First-principles data

8H-zinc sulphide
functional: PBE+D3(BJ)
theoretical minimum direct energy gap: 2.231 eV
measured: band gap = 3.83 eV (8H)

RuIrGeSi (P4mm), +0.5% biaxial strain in the (001) plane
functional: SevenNet-l3i5 (machine-learned potential)
E(ε) − E(0): 0.521 meV atom⁻¹
mean in-plane stress σ_∥ (positive = tensile): 1.220 GPa